First-principles data

According to MACE-MPA-0 (machine-learned potential), TaTi3Si2Ge2 in Pmmm, no. 47 ((100)-plane biaxial strain: -3%) has an energy relative to the unstrained cell of 16.00 meV/atom and a mean in-plane stress, positive in tension of -5.494 GPa.
At the PET-OMat-S (machine-learned potential) level, strontium metaniobate (SrNb2O6) in P4/mmm, no. 123 ((001)-plane biaxial strain: +0.75%) shows an energy relative to the unstrained cell of 1.890 meV/atom and a mean in-plane stress, positive in tension of 2.743 GPa.
According to DFT (PBEsol), zinc indium selenide (ZnIn2Se4) in I-4, no. 82 ((001) biaxial strain, ε∥ = +2.25%, ε⊥ = 0) has an energy relative to the unstrained cell of 5.981 meV/atom and a mean in-plane stress, positive in tension of 1.520 GPa.
According to rev-vdW-DF2, layered hexagonal aluminum nitride ((10-10)-plane biaxial strain: -0.75%) has an energy relative to the unstrained cell of 1.080 meV/atom and a mean in-plane stress, positive in tension of -2.346 GPa.
According to PET-OMat-S (machine-learned potential), Fe3CoPt4Ni4 in Pmm2, no. 25 (+1% uniaxial deformation along [100]) has an energy relative to the unstrained cell of 0.638 meV/atom and a uniaxial stress, positive in tension of 1.558 GPa.
According to MACE-MPA-0 (machine-learned potential), MgZn4O5 in I-4m2 (+3% biaxial strain in the (110) plane, other dimensions held) has an energy relative to the unstrained cell of 17.04 meV/atom and a mean in-plane stress, positive in tension of 6.827 GPa.
According to DFT (PBEsol), Sn3Si3N8 in Pm, no. 6 ((010)-plane biaxial strain: +2.4%) has an energy relative to the unstrained cell of 15.49 meV/atom and a mean in-plane stress, positive in tension of 7.817 GPa.
At the PBE+D3 level, Cu2ZnSnSSe3 in Cm (+3% biaxial strain in the (001) plane, other dimensions held) shows an energy relative to the unstrained cell of 16.40 meV/atom and a mean in-plane stress, positive in tension of 3.735 GPa.
At the rev-vdW-DF2 level, h-BN in P63/mmc (+1% biaxial strain in the (0001) plane, other dimensions held) shows an energy relative to the unstrained cell of 5.711 meV/atom and a mean in-plane stress, positive in tension of 10.31 GPa.
According to EAM (force field), W7Mo in C2/m, no. 12 ((001)-plane biaxial strain: +1.5%) has an energy relative to the unstrained cell of 11.95 meV/atom and a mean in-plane stress, positive in tension of 7.894 GPa.
According to GFN1-xTB (tight binding), Ga2AlP2As in P3m1 (-3.6% biaxial strain in the (0001) plane, other dimensions held) has an energy relative to the unstrained cell of 32.56 meV/atom and a mean in-plane stress, positive in tension of -7.157 GPa.
According to DFT (PBE), Ba2TiSnO6 in P4/mmm, no. 123 (+1.2% uniaxial deformation along [001]) has an energy relative to the unstrained cell of 1.250 meV/atom and a uniaxial stress, positive in tension of 2.517 GPa.
At the r2SCAN meta-GGA level, PbSnSSe in Pmm2, no. 25 ((001) biaxial strain, ε∥ = -2.25%, ε⊥ = 0) shows an energy relative to the unstrained cell of 11.44 meV/atom and a mean in-plane stress, positive in tension of -3.061 GPa.
At the DFT (PBE) level, an atomically thin sheet of GST124 (GeSb2Te4) (biaxial in-plane strain ε = +3%) shows an energy relative to the unstrained cell of 12.11 meV/atom and a mean in-plane stress, positive in tension of 2.855 N/m.
According to PET-OMat-S (machine-learned potential), Ba2ScTaO6 in P4/mmm, no. 123 ((001)-plane biaxial strain: -2.4%) has an energy relative to the unstrained cell of 17.92 meV/atom and a mean in-plane stress, positive in tension of -8.705 GPa.
According to PET-OMat-S (machine-learned potential), TaNbN2 in P-6, no. 174 ((0001)-plane biaxial strain: -2.4%) has an energy relative to the unstrained cell of 27.27 meV/atom and a mean in-plane stress, positive in tension of -15.95 GPa.